## elementary reaction MoBr₄(ads) + SiH₃(ads) → MoBr₃(ads) + SiH₃Br(ads) on Si-terminated hex-MoSi₂(10-11)
harmonic transition-state theory on optB88-vdW//rev-vdW-DF2 results
remark: the same calculation in rev-vdW-DF2 missed its lab check on barriers; the surface itself rearranges; the path's real top is probably higher; only an estimate, as no saddle converged; further bonds break past the saddle
log10 of the forward rate constant in s⁻¹ (200 °C, per site at unit coverages): 5.3
log10 of the forward rate constant in s⁻¹ (300 °C, per site at unit coverages): 6.6
log10 of the forward rate constant in s⁻¹ (400 °C, per site at unit coverages): 7.5
log10 of the backward rate constant in s⁻¹ (300 °C, per site at unit coverages): 8.6

## rock-salt CaO with 2 Be for Ca in 16 formula units, one quasi-random cell, stress-free, space group P-1, pseudocubic axes a ≤ b ≤ c
r2SCAN+rVV10 results
remark: this method missed its lab check
soft-mode frequency along a: 290 cm-1
soft-mode frequency along b: 266 cm-1
soft-mode frequency along c: 288 cm-1
soft-mode share of the ionic permittivity along a: 0.14
soft-mode share of the ionic permittivity along b: 0.16
soft-mode share of the ionic permittivity along c: 0.19

## reaction Al(CH₃)₂Cl* → Al(CH₃)Cl* + CH₃* on the Al/Ni termination of NiAl(110) precovered by CO at 8.5 per nm², 0.94 nm² cell
harmonic transition-state theory on optB88-vdW//rev-vdW-DF2 results
remark: the same calculation in rev-vdW-DF2 missed its lab check on clean surfaces' barriers; the barrier may be too high, as the path starts above the reactants' lowest state; may be too fast, as any rise to the separated fragments isn't counted
log10 of the forward rate constant in s⁻¹ (200 °C): 4.6
log10 of the forward rate constant in s⁻¹ (300 °C): 6.0
log10 of the forward rate constant in s⁻¹ (400 °C): 6.9

## (110)-oriented CuCl surface, ligand transfer Cl* + Al(CH3)3 → CH3* + AlCl(CH3)2, which hands CH3 to a top Cu atom (originally bonded to 3 Cl), 1.60 nm² cell
ωB97M-V//r2SCAN+rVV10 results
remark: r2SCAN+rVV10 missed its lab check on barriers; no saddle was found; the product has a lower form; the whole slab distorted, so it may not be the real surface
activation barrier (from the adsorbed state): 1.74 eV

## gaseous VO, name: vanadium monoxide
binary-encounter-Bethe (BEB) theory on G0W0 levels//ωB97X-D3(BJ) results
remark: not checked against measurements
peak total electron-impact ionization cross section: 6.26 Å²
electron energy at the peak of the ionization cross section: 80 eV

## gas-phase formation of RhH₃ and BH₂Cl from RhH₂Cl and BH₃ via ligand exchange
ωB97X-D3(BJ) results
reaction entropy at 298 K and 1 bar: -0.2 J/(mol K)
zero-point contribution to the reaction enthalpy: -0.2 kJ/mol

## clean Pt(111) surface, Mo atom (bonded to 2 O and 2 Cl, and to 2 Pt of the surface) of intact adsorbed MoO2Cl2, coverage 0.94 per nm²
r2SCAN ΔSCF on r2SCAN+rVV10 geometries results
remark: its lab check passed, but had no case like this; partly dissociated, with a bond stretched by over 18%; its calibration, in a metal, may not carry over; less sure for a transition metal in a compound
core-level Mo 3d5/2 binding energy (from the Fermi level, calibrated to one measured line): 229.83 eV

## Al(acac)(CH₃)/Ru(10-11), acac: acetylacetonate
rev-vdW-DF2 results
C-O bond length within the adsorbate: 1.40 Å

## reaction Rh(acac)(cod)* + O* → Rh(cyclo[CCH2CH2CHCHCH2CH2CH])(acac)* + OH* on Rh(211), acac: acetylacetonate, cod: 1,5-cyclooctadiene
r2SCAN+rVV10//rev-vdW-DF2 results
remark: the same calculation in rev-vdW-DF2 missed its lab check; the slab's lower magnetic state isn't used
activation barrier from the separately adsorbed reactants: 1.35 eV

## monoclinic HfO2 [P21/c], N on O's site next to a vacancy of O, on the O site with 3 Hf neighbours at a mean 2.08 Å and the O site with 3 Hf neighbours at a mean 2.08 Å, net spin 0 μB at charge +3 and 1 μB at charge +2, in a metastable form at charge +3
HISS results
remark: a lower electronic state was found; one charge is never the lowest (negative U); such values missed their lab check
relaxation energy (charge +3, from the geometry of charge +2): 2.48 eV
relaxation energy (charge +2, from the geometry of charge +3): 3.97 eV

## In-Zn-O in the amorphous phase (In:Zn at. ratio 1:1), Zn atom (bonded to 4 O; 3.56 Å from the defect) at interstitial H (charge -1; as H on metal; nearest metals In at 1.8 Å, In at 1.9 Å, Zn at 2.9 Å, Zn at 3.0 Å and Zn at 3.2 Å)
DFT-r2SCAN results
remark: not checked against measurements; a learned potential made the glass; usually not the lowest form at this charge; without the cell's charged background, about 0.2 eV higher per unit of positive charge; with the core hole its sign may differ
initial-state Zn 1s binding-energy shift (relative to its element's mean in the defect-free film): -0.07 eV
initial-state Zn 1s binding-energy shift (relative to the same atom without the defect): -0.27 eV

## cobalt (Co) [P6₃/mmc], surface step with line direction [0001] on the (10-10) plane, unreconstructed, terrace ending in a close pair of planes, one layer high, from the vicinal (2-1-10) surface with terraces 3.7 Å wide, second lowest-energy edge termination in PBEsol, whose least coordinated atom is Co with 5 neighbours
LDA on rescaled PBEsol geometries results
remark: the same calculation in r2SCAN+rVV10 missed its lab check
step formation energy per period: 1167 meV
step formation energy per length: 298.0 meV/Å